DFT results

Q: What does revPBE give for MgZn₅O₆ [#156]?
A: The computed widest DOS gap near the Fermi level E_F is 1.041 eV and the computed E_LUMO − E_HOMO is 1.041 eV.

Task: estimate the GGA-PBE result for a (0 0 1)-oriented surface of indium bismuthide [#129] (5.0 Å film).
Answer: surface energy σ 0.20 J/m^2

Task: estimate the GGA-PBE result for a (1 1 0)-oriented surface of HfZrN₂ [#123] (4.6 Å film).
Answer: E_vac − E_F 2.83 eV

Q: What does GGA-PBEsol give for Ru₂Rh₃Co₃ [#156]?
A: The DOS within ~0.4 eV of E_F is 1.257 states/eV per atom, the spin polarisation near the Fermi level is -17.76 % and the largest atomic spin magnetic moment is 1.806 μ_B.

Task: estimate the r²SCAN result for a (1 1 0)-oriented surface of RuAl₂ [#139] (17.8 Å film).
Answer: E_vac − E_F 4.43 eV

Task: estimate the AM05 result for titanium-site antimony (3-fold site) in bismuth sodium titanate [#146] (1 in 8) (remark: doubtful: it includes the strain energy of another functional's geometry).
Answer: energy of substitution 6.09 eV

Task: estimate the GGA-PBE result for sodium-site magnesium in sodium manganese dioxide [#13] (1 in 8).
Answer: lattice constant a 2.892 Å, length of lattice vector b 6.249 Å, cell parameter along the c axis 5.643 Å, average distance from the impurity site to the 6 nearest atoms 2.192 Å and lattice volume change on a per-atom basis -1.711 %

Task: estimate the GGA-PBE result for a (11-20) thin film of GaAlN₂ (about 8 Å thick, with In for the outermost Ga).
Answer: average nearest-neighbor distance ⟨d_NN⟩ 1.895 Å, geometric thickness (center to center of the outermost atoms) 6.657 Å and nearest-neighbour distance from a substitution site to the rest of the slab 2.093 Å

Q: What does GGA-PBE give for Mg₂SnSiN₄ [#7]?
A: The computed bandgap energy is 2.37 eV.

Task: estimate the GGA-PBE result for a sheet of WMoO6 [Pmn21] (2 layers).
Answer: computed bandgap energy 1.07 eV

Task: estimate the PBE+rVV10L result for ZrSnS2Se2 [P2/m] (remark: doubtful).
Answer: DOS within ~0.2 eV of E_F 0.157 states/eV per atom

Task: estimate the GGA-PBEsol result for BaCaSr₂Zr₄O₁₂ [#44].
Answer: electron effective mass m* 0.74 m₀